At the LDA level, Cu9Ni2Au (No. 123) shows a density of states within about 0.4 eV of the Fermi level of 0.498 states/eV per atom.
According to PBEsol, ZrV2Se4 (No. 8) has a density of states within about 0.2 eV of the Fermi level of 0.524 states/eV per atom, a spin polarisation near the Fermi level of 12.37 % and a largest spin moment on one atom of 1.845 μB.